{"formula": "otherwise H-saturated Ge(001)(2×1)", "case": "reaction GeH3SiH3(g) → GeH2SiH3* + H* (dissociative adsorption) at the two atoms of one dimer (bare Ge and bare Ge), cell cross-section 2.56 nm² parallel to the surface", "xc": "transition-state theory on rev-vdW-DF2//r2SCAN+rVV10", "remark": "r2SCAN+rVV10 missed its lab check on barriers", "log10 of the gas-surface reaction rate in s⁻¹ per free site at a reactant gas pressure of 1 Torr and 300 °C": 0.1, "log10 of the gas-surface reaction rate in s⁻¹ per free site at a reactant gas pressure of 1 Torr and 400 °C": 0.3, "log10 of the gas-surface reaction rate in s⁻¹ per free site at a reactant gas pressure of 1 Torr and 500 °C": 0.4, "log10 of the rate constant in s⁻¹ from the adsorbed state at 300 °C": 7.4, "log10 of the rate constant in s⁻¹ from the adsorbed state at 400 °C": 8.1, "log10 of the rate constant in s⁻¹ from the adsorbed state at 500 °C": 8.7}
{"formula": "Si₃N₄ on polar-face GaN", "case": "N atom (bonded to 3 Ga at 1.84 to 1.86 Å; 0.0 Å from the defect's centre; 0.8 Å into the GaN from the interface at the N face (000-1) of GaN) at an N dangling bond (backed by three Ga) (charge -1; 0.8 Å into the GaN from the interface at the N face (000-1) of GaN) in a stack", "xc": "DFT-HSE06", "remark": "one small model of the interface", "nitrogen partial atomic charge (IAO scheme, ground state) [e]": -0.93}
{"formula": "In-Ga-Zn oxide (amorphous, 5:1:6 metal atomic ratio)", "case": "O atom (bonded to 2 In, 1 Ga and 1 Zn; 2.50 Å from the defect) at an O vacancy (charge +2; the missing O was bonded to 3 In and 1 Ga; nearest metals In at 2.4 Å, In at 2.5 Å, Ga at 2.6 Å, In at 2.8 Å and Zn at 3.4 Å)", "xc": "DFT-r2SCAN", "remark": "such values missed their lab check; a learned potential made the glass", "¹⁷O quadrupole coupling constant (C_Q) [MHz]": 2.59, "asymmetry parameter of the nuclear quadrupole interaction": 0.70}
{"formula": "protonolysis channel of the gas-phase InF₃ + CH₃CH(CH₃)OH reaction leading to In(CH₃CH(CH₃)O)F₂ + HF", "xc": "r2SCAN-D4//ωB97X-D3(BJ)", "298 K reaction enthalpy [kJ mol⁻¹]": 9.7}
{"formula": "bare Cu(100)", "case": "ordered monolayer of the carboxylic acid C13H10O2 (R-COOH → RCOO* + ½ H2, R = biphenyl-4-yl)", "xc": "optB88-vdW on rev-vdW-DF2 geometries", "remark": "not checked against measurements; a small difference, which magnifies errors", "reaction energy ΔE_r per molecule inserted into the monolayer (from 3.94 to 4.51 molecules/nm², negative if downhill) [eV]": -2.3, "reaction energy ΔE_r per molecule inserted into the monolayer (from 4.51 to 5.26 molecules/nm², negative if downhill) [eV]": -1.5}
{"formula": "reaction Ru(CH2CHCHCH2)(PhEt)* → Ru(CH2CHCHCH)(PhEt)* + H* on Ru(10-15) precovered with 1.2 PhEt per nm²", "case": "1.69 nm² cell, PhEt: ethylbenzene", "xc": "harmonic transition-state theory on r2SCAN+rVV10//rev-vdW-DF2", "remark": "the same calculation in rev-vdW-DF2 missed its lab check on clean surfaces' barriers; an adsorbate's ring lies on the surface, and has nearly left its metal; may be too fast, as any rise to the separated fragments isn't counted", "log10 k_fwd (s⁻¹) at 200 °C": 9.4, "log10 k_fwd (s⁻¹) at 300 °C": 10.0, "log10 k_fwd (s⁻¹) at 400 °C": 10.4}
{"formula": "borosilicate glass with a 4:15 molar ratio of boron to silicon (model composition Si₃₀B₈O₇₂)", "case": "reaction Si-O + NH3 → Si-NH2 + H-O of one molecule with one Si-O bond, attack at the Si of one SiO4 unit, 1.61 Å bond taken as typical, leaving O shared by 2 Si with a bridging angle of 144°", "xc": "transition-state theory on r2SCAN+rVV10", "remark": "not checked against measurements; the glass is a bond-switching model; no tunnelling or back reaction", "log₁₀(k_0/s⁻¹) at 25 °C, with the zero-point term absorbed into the prefactor k_0": 11.0, "base-10 logarithm of the unimolecular rate constant in s⁻¹ for reaction of the pre-reactive complex at 400 °C": -4.2, "log10 of the reaction rate per bond in s⁻¹ at 400 °C, in equilibrium with the gas at 1 bar": -6.5, "log₁₀(k_0/s⁻¹) at 400 °C, with the zero-point term absorbed into the prefactor k_0": 10.1, "base-10 logarithm of the unimolecular rate constant in s⁻¹ for reaction of the pre-reactive complex at 900 °C": 1.6, "log10 of the reaction rate per bond in s⁻¹ at 900 °C, in equilibrium with the gas at 1 bar": -1.4}
{"formula": "InP(110) surface, no adsorbates or surface termination groups", "case": "reaction H2S → SH* + H* (dissociative adsorption), cell cross-section 1.47 nm² parallel to the surface", "xc": "RPBE//r2SCAN+rVV10", "remark": "not checked against measurements", "E_ads before reaction (negative = bound) [eV]": -0.33, "ΔE_rxn from the separated reactants to the product [eV]": -0.61}